hydrogen interstitial (H_i) in a-InGaZnO<sub>4</sub> quenched at a rate of 270 K/ps, realization no. 4 of the 168-atom cell, electron chemical potential at the CBM, atomic reference ½H<sub>2</sub> by r2SCAN (remark: a learned potential made the glass; the activation energy is too high, to judge by measurements) -> sum of the lowest formation energy and the long-range migration barrier, charge +1 0.06 eV